DFT results

| Crystal | Space group | Theory | Result |
|---|---|---|---|
| KAgNiCl6 | P312, No. 149 | r²SCAN+U+rVV10 | separation of the two highest valence bands in the VBM spin channel 0.00 eV |
| Sn3VBr8 | R-3m, No. 166 | r²SCAN+U+rVV10 | separation of the two highest valence bands in the VBM spin channel 0.02 eV |
| NaFe2F6 | P42nm, No. 102 | r²SCAN+U | separation of the two highest valence bands in the VBM spin channel 0.00 eV; energy separation between the spin-up and spin-down valence-band maxima 1.92 eV |
| Ba2FeSbO6 | Fm-3m, No. 225 | r²SCAN+U | separation of the two highest valence bands in the VBM spin channel 0.00 eV |
| LiNi(CO3)(SO4) | P21, No. 4 | r²SCAN+U | separation of the two highest valence bands in the VBM spin channel 0.03 eV |
| Ag3OsI2F6 | C2/m, No. 12 | r²SCAN | separation of the two highest valence bands in the VBM spin channel 0.00 eV |
| CsLiCuBr4 | P-1, No. 2 | r²SCAN+rVV10 | separation of the two highest valence bands in the VBM spin channel 0.02 eV |
| LiCrSnCl6 | P-31c | r²SCAN+U | separation of the two highest valence bands in the VBM spin channel 0.21 eV |
| PbAc2CoO6 | P21/c | r²SCAN+U | separation of the two highest valence bands in the VBM spin channel 0.03 eV |
| YNiIO6 | P312, No. 149 | r²SCAN | separation of the two highest valence bands in the VBM spin channel 0.01 eV |
| Li3Pu2Cl8 | P-1 | r²SCAN | separation of the two highest valence bands in the VBM spin channel 0.26 eV |
| Fr2AmTe3O12 | R-3m | r²SCAN | separation of the two highest valence bands in the VBM spin channel 0.00 eV |